First-principles data

Within ωB97M-V//ωB97X-D3(BJ), the gas-phase reaction SiCl(CH3)3 + SiF(OSiH3)3 → SiF(CH3)3 + SiCl(OSiH3)3 (second reactant: a molecular model of a fluoride; surface modeled: silica) is found to have a transmission coefficient κ (Eckart tunneling, highest TS, 100 °C) of 1, a transmission coefficient κ (Eckart tunneling, highest TS, 200 °C) of 1, a transmission coefficient κ (Eckart tunneling, highest TS, 300 °C) of 1 and a transmission coefficient κ (Eckart tunneling, highest TS, 400 °C) of 1.